## TaNb3Pd8 in Immm
MS-B86bl results
remark: doubtful: it includes the strain energy of another functional's geometry
mixing energy relative to TaPd2 and NbPd2 in the I4/mmm structure: -0.108 meV per atom